Calculations on tantalum substituting for silicon (TaSi) in silicon carbodiimide nitride [#41] with DD-RSH-CAM yield a d_min(Ta–N), q = -3 of 2.02 Å, a Ta off-site displacement, q = -3 of 0.36 Å, a d_min(Ta–N), q = -4 of 1.84 Å and a Ta off-site displacement, q = -4 of 0.57 Å.